formula	space group	theory	result
Ta13Mo3	Amm2	DFT (r2SCAN)	ρλ along the worst axis 6.30 ×10⁻¹⁶ Ω m²
FePt9Sn2	P4/mmm	DFT (r2SCAN)	Fe 3d contribution to N(E_F) in states per eV per Fe atom 0.12; Pt 5d contribution to N(E_F) in states per eV per Pt atom 0.53; Sn 5s contribution to N(E_F) in states per eV per Sn atom 0.015; Sn 5p contribution to N(E_F) in states per eV per Sn atom 0.059
C12H16FNO4	P-1	r²SCAN+rVV10	slope of E_g versus pressure -43.3 meV/GPa; calculated band gap volume deformation potential 0.55 eV; calculated volume deformation potential of the minimum direct band gap 0.55 eV; K 12.8 GPa
Ta3P6TeO24	R3	DFT (r2SCAN)	elastic stiffness C15 6.1 GPa